DFT results

compound  space group  system  method  remark  result
the reaction NH* → H* + N* on Ir(111)  -  -  RPBE//rev-vdW-DF2  not checked against measurements  ΔE_rxn (species adsorbed separately) 0.23 eV
the aqueous conversion of [Sn(C2H3O2)(OH)3(H2O)2] (distorted octahedral, singlet, ligand bound by 1 carboxyl O) to [Sn(C2H3O2)(OH)3(H2O)] (octahedral, singlet, ligand bound by 2 carboxyl O)  -  balanced by liquid water; ligand, in any protonation state: acetate  PBE0-D3(BJ)/SMD//B3LYP-D4 with no outer waters  not checked against measurements  standard Gibbs energy change at 25 °C -9.8 kJ/mol
clean W(110)  -  reaction Hf(NEtMe)4 → C12H31HfN4* + H* (by C-H scission; Hf(NEtMe)4 = tetrakis(ethylmethylamido)hafnium), surface cell area 1.13 nm²  r²SCAN+rVV10  this method missed its lab check on barriers; crowded by its periodic images  E_a from the adsorbed state 0.43 eV; transition-state energy relative to the separated reactants -3.41 eV
amorphous indium gallium zinc oxide with an atomic ratio of In:Ga:Zn = 1:2:1  -  H atom (neighbours Zn at 1.94 Å (which has 4 O); nearest O at 2.18 and 2.59 Å) with the most spin in its sphere at interstitial H (charge 0; as H on metal; nearest metals Zn at 1.9 Å, Ga at 2.7 Å, Ga at 3.0 Å, Ga at 3.2 Å and Zn at 3.4 Å)  r²SCAN  a learned potential made the glass; the structure isn't a minimum in HSE06; this form is never the stable one in HSE06  s-like net spin within the atom's PAW radius 0.304 electrons
CH2CHCH* on Si-terminated PtSi(011) (setting with b < a < c)  -  -  optB88-vdW//rev-vdW-DF2  the same calculation in rev-vdW-DF2 missed its lab check  formation energy with CH4(g) and H2(g) as reference states 1.95 eV
free-standing (111) slab of polar orthorhombic (Pca21) Hf0.5Zr0.5O2 with 5 cation layers  -  polarization along c, alternating Hf and Zr planes, 4 O replaced by NH per 45 Å² cell on each surface  r²SCAN+rVV10  not checked against measurements  cation Bader charge averaged over cation layer 1 (layer 1 at the positive polar face) 2.55 e; cation Bader charge averaged over cation layer 2 (layer 1 at the positive polar face) 2.66 e; cation Bader charge averaged over cation layer 3 (layer 1 at the positive polar face) 2.67 e; cation Bader charge averaged over cation layer 4 (layer 1 at the positive polar face) 2.66 e; cation Bader charge averaged over cation layer 5 (layer 1 at the positive polar face) 2.55 e
Sn single atom + V_S(top) in free-standing 1H-NbS2 monolayer  -  -  r²SCAN+rVV10 on rev-vdW-DF2 geometries  this method missed its lab check; noisy, as this method makes the sheet falsely magnetic  binding energy at the global-minimum site with respect to the free atom, positive if bound 3.59 eV; relative energy of the permeation transition state (reference: isolated atom) 0.68 eV; energy of the lowest-energy site referenced to the adatom on the pristine sheet 0.26 eV; transition-state energy for passing through the sheet, relative to an adatom on the pristine sheet 4.53 eV
gas-phase dissociation TiCl4(NCMe)⁻ (in loosely held pieces) → TiCl3(NCMe) + Cl⁻  -  NCMe: acetonitrile  ωB97M-V//ωB97X-D3(BJ)  not checked against measurements  energy change on dissociation at 0 K 2.48 eV
bare CoSi2(111), ending in a Si-Co-Si trilayer  -  Cl atom (bonded to S; one of 2 alike) of intact adsorbed SOCl2, coverage 0.91 per nm²  r²SCAN ΔSCF on r²SCAN+rVV10 geometries  its lab check passed, but had no case like this; at best metastable, as a reacted form is lower  Cl 2p3/2 XPS peak position on a Fermi-referenced binding-energy scale calibrated with one measured line 197.83 eV
β-Ga2O3  C2/m  Li on Ga's site, on the Ga site with 4 O neighbours at a mean 1.84 Å, net spin 3 μB at charge +1 and 2 μB at charge 0, in a metastable form at charge 0  DD-r²SCAN  the spin is unsure; the host also self-traps holes; such barriers missed their lab check, and real ones can be far lower  Marcus-theory energy barrier to hole capture, initial charge 0 0.06 eV
gaseous 2,2,6,6-tetramethyl-3,5-heptanedione (enol) (Hthd)  -  C atom (bonded to H and 2 C), gas phase, single molecule  r²SCAN ΔSCF on r²SCAN+rVV10 geometries  -  carbon 1s ionisation energy referred to the vacuum level and calibrated against one measured line 289.72 eV; C 1s binding energy shift relative to C bonded to 4 H in gas-phase CH4 -1.12 eV; initial-state C 1s chemical shift referenced to C bonded to 4 H atoms in the free CH4 molecule 0.38 eV; C 1s BE shift due to final-state effects, referenced to C with 4 bonded H neighbors in CH4 vapor -1.50 eV
Ni31Si12  No. 150  -  rev-vdW-DF2  -  enthalpy of formation at 298 K (harmonic approximation) -0.475 eV atom⁻¹
gaseous CuCl(C2Me2)⁻  -  doublet, anion of: (2-butyne)chlorocopper  ωB97X-D3(BJ)  -  zero-point energy 2.324 eV
O interstitial near the amorphous HfO2/amorphous In3GaZn2O8 interface  -  layer: amorphous HfO2, distance from interface 1: 5.9 Å, bonded atoms: 2 Hf + 1 O (charge +2), 3 Hf (charge -2)  HSE06  one site in one model; this method missed its lab check  effective correlation energy U for defect charge q = 0 3.24 eV
Co substituting for Rh at the Σ5 (310)[001] symmetric tilt grain boundary in CsCl-type RhAl  -  one solute atom per 0.84 nm²  RPBE  not checked against measurements  Rice-Wang embrittlement energy per solute atom, signed negative for embrittlers and positive for cohesion enhancers, solute at its lowest-energy site on either fracture surface 0.01 eV
freestanding ZrO2 membrane with (010) faces and 6 cation layers, derived from the antipolar orthorhombic Pbca polymorph  -  indices w.r.t. 10.1×5.3×5.1 Å cell, O swapped for 2 F on both sides, 2× per side per 51 Å²  r²SCAN+rVV10  not checked against measurements  cation layer 1–2 spacing (surface layer = 1, avg. of both sides) 2.600 Å; cation layer 2–3 spacing (surface layer = 1, avg. of both sides) 2.640 Å; cation layer 3–4 spacing (surface layer = 1, avg. of both sides) 2.626 Å